Computed values

crystal	space group	method	remark	E_f [eV per atom]
Ru3AgNi2Pt2	I4mm, #107	MS0	doubtful: it includes the strain energy of another functional's geometry	0.24
Al5Ga2P7	R3m, #160	SevenNet-l3i5+D3(BJ) (machine-learned potential)	-	-0.54
Pb3Ge2O7	R-3c, #167	DFT-r2SCAN	doubtful: it includes the strain energy of another functional's geometry	-1.61
SnCaRb2Te4	I-42m, #121	DFT-PBEsol	-	-0.88
PbHf2In4O12	P1, #1	DFT-r2SCAN	-	-2.34
NbTi5C2	Pm, #6	DFT-r2SCAN	doubtful: it includes the strain energy of another functional's geometry	-0.49
InSc3Li4Te8	C2/m, #12	optB88-vdW	-	-1.05
InBiS2	C2/m	vdW-DF3-opt1	doubtful: it includes the strain energy of another functional's geometry	-0.52
Sb5Te2	I4/mmm, #139	rev-vdW-DF2	-	0.17
VNa3Te4	P-43m, #215	DFT-HSE06	-	-0.66
CoCuRbTe2	I-4m2, #119	WC	doubtful: it includes the strain energy of another functional's geometry	-0.25
NbW2CoAl2	Pmma	SevenNet-0 (machine-learned potential)	doubtful: it relaxed to a cell whose proportions differ from the given one's by over 8%	-0.21